Calculated properties

formula & space group & theory & remark & net magnetic moment μ [Bohr magnetons per atom] \\
\hline
La7Ni3 & P63mc & DFT-PBE & - & 0.0 \\
Sr2AgZn2P3 & P63mc & DFT-r2SCAN & - & 0.0 \\
tetragonal FeCu$_{3}$K$_{2}$S$_{4}$ & P4$_{2}$/nnm, No. 134 & DFT-r2SCAN & - & 0.0 \\
rhombohedral PtCoF$_{6}$ & R-3, No. 148 & DFT-PBE & - & 0.4 \\
triclinic PdSiBr$_{7}$ & P-1, No. 2 & r²SCAN+rVV10 & the magnetic order is undecided & 0.1 \\
triclinic Hg$_{3}$Ag$_{2}$S$_{4}$ & P-1, No. 2 & r²SCAN+rVV10 & - & 0.0 \\
monoclinic ThPbF$_{6}$ & P2$_{1}$/m, No. 11 & r²SCAN+rVV10 & - & 0.0 \\
Pb8Fe3F24 & P-1 & r²SCAN+U & the magnetic order is undecided & 0.2 \\
tetragonal BaLi$_{2}$As$_{2}$ & P4/mmm, No. 123 & HSEsol & - & 0.0 \\
monoclinic MnZnSi$_{2}$O$_{6}$ & C2/c, No. 15 & r²SCAN+U & - & 0.0 \\
LaBi2O4Cl & P4/mmm & DFT-r2SCAN & - & 0.0 \\
LuAcO2Cl2 & Pmc21 & DFT-r2SCAN & - & 0.0 \\
NiAs-type IrTe & - & DFT-r2SCAN & - & 0.0 \\
orthorhombic RaRbBr$_{3}$ & Pnma, No. 62 & DFT-r2SCAN & - & 0.0 \\
monoclinic MoMn$_{2}$F$_{7}$ & C2, No. 5 & DFT-r2SCAN & - & 0.0 \\
NbRuGe & Pnma & DFT-r2SCAN & - & 0.0 \\
hexagonal Tl$_{3}$OsSc$_{5}$ & P6$_{3}$/mcm, No. 193 & DFT-r2SCAN & - & 0.0 \\
Fe4Co3Al & R-3m & DFT-r2SCAN & - & 1.9 \\
orthorhombic SnPdY & Pnma, No. 62 & DFT-r2SCAN & - & 0.0 \\
monoclinic titanium(II) oxide & - & DFT-PBE & - & 0.0 \\
tetragonal GaMnLiAs$_{2}$ & P-4m2, No. 115 & DFT-r2SCAN & - & 0.0 \\
cubic cadmium peroxide & - & r²SCAN+rVV10 & - & 0.0 \\
cubic PbPt$_{4}$Gd & F-43m, No. 216 & DFT-r2SCAN & - & 0.0 \\
hexagonal Ir$_{3}$Fe & P6$_{3}$/mmc, No. 194 & DFT-r2SCAN & - & 0.0 \\
rhombohedral MnLiF$_{3}$ & R3c, No. 161 & DFT-r2SCAN & - & 0.0 \\
Sr2AsBr & R-3m & DFT-PBE & - & 0.0 \\
monoclinic Tm(OH)$_{3}$ (thulium(III) hydroxide) & Pc, No. 7 & optB86b-vdW & 4f moments left out & 0.0 \\
trigonal Bi$_{2}$C$_{43}$O$_{9}$ & P3, No. 143 & r²SCAN+rVV10 & - & 0.0 \\
rhombohedral Eu$_{2}$SbI & R-3m, No. 166 & r²SCAN+rVV10 & the magnetic order is undecided & 0.0 \\
manganese hexacyanoosmate(II) & No. 162 & DFT-r2SCAN & - & 0.0 \\
monoclinic Co$_{3}$Se$_{4}$O$_{10}$Cl$_{2}$ & C2/m, No. 12 & r²SCAN+rVV10 & - & 0.2 \\
rhombohedral NiMgO$_{2}$ & R-3m, No. 166 & r²SCAN+U & - & 0.0 \\